{"formula": "C2 N3 Nb5 Ta5", "sg": "P3m1", "case": "germanium at the carbon position (Ge_C) (site 1 of 2), 25% Ge doping", "xc": "DFT-PBEsol", "DOS near EF (about ±0.4 eV) [states/eV per atom]": 0.440}
{"formula": "C5 Hf4 Zr2", "sg": "R-3m", "xc": "DFT-PBEsol", "DOS near EF (about ±0.4 eV) [states/eV per atom]": 0.370}
{"formula": "Ba3 Cu2 Pt7", "sg": "R-3m", "case": "neutral barium monovacancy (V_Ba) (20-fold site), calculated in a cell of 36 atoms", "xc": "hybrid DFT (HSE06)", "DOS near EF (about ±0.4 eV) [states/eV per atom]": 0.298}
{"formula": "V6PtNi", "sg": "Pm-3", "case": "Co substituting for Ni, 1 in 4", "xc": "hybrid DFT (HSE06)", "DOS near EF (about ±0.4 eV) [states/eV per atom]": 0.809}
{"formula": "Cs2TcBr4I2", "sg": "I4/mmm", "case": "neutral Tc vacancy, 36-atom cell", "xc": "DFT (r2SCAN)", "remark": "doubtful: a missing or small moment may come from starting with too little spin, or none", "DOS near EF (about ±0.4 eV) [states/eV per atom]": 0.786}
{"formula": "Cu10 Mg1 Sr1", "sg": "Pmmm", "case": "neutral copper monovacancy (V_Cu) (site 4 of 5), calculated in a cell of 24 atoms", "xc": "DFT (LDA)", "DOS near EF (about ±0.4 eV) [states/eV per atom]": 0.342}
{"formula": "Ta1 Ti1 W6", "sg": "P4/mmm", "xc": "DFT (r2SCAN)", "DOS near EF (about ±0.4 eV) [states/eV per atom]": 0.587}
{"formula": "Mn2Au3Al", "sg": "P4mm", "case": "Ag substituting for Au (next to 4 Al, 1 Au and 5 Mn), 1 in 12", "xc": "DFT (r2SCAN)", "DOS near EF (about ±0.4 eV) [states/eV per atom]": 0.305, "spin polarization near EF [%]": -10.43, "total magnetic moment per cell [μB]": 34.67, "max. atomic spin moment ms [μB]": 4.290}
{"formula": "ordered Hf1.25Zr0.25Ti0.5N", "sg": "P1", "case": "neutral titanium monovacancy (V_Ti), calculated in a cell of 36 atoms", "xc": "DFT-PBEsol", "DOS near EF (about ±0.4 eV) [states/eV per atom]": 0.528}
{"formula": "Al3 Ga2 N3 P2", "sg": "R3m", "case": "indium at the aluminum position (In_Al) (next to 1 N), 1-in-12 replacement", "xc": "optB86b-vdW", "DOS near EF (about ±0.4 eV) [states/eV per atom]": 0.086}
{"formula": "Ag8Cu", "sg": "P-31m", "case": "neutral Cu-on-Ag antisite (next to 9 Ag and 3 Cu), 27-atom cell", "xc": "DFT-PBEsol", "remark": "doubtful", "DOS near EF (about ±0.4 eV) [states/eV per atom]": 0.291}
{"formula": "Al3 Ir1 Ti1", "sg": "Pm-3m", "case": "neutral hydrogen in an interstitial position (H_i), calculated in a cell of 30 atoms", "xc": "DFT (LDA)", "DOS near EF (about ±0.4 eV) [states/eV per atom]": 0.910, "total magnetic moment per cell [μB]": 0.011, "max. atomic spin moment ms [μB]": 0.001}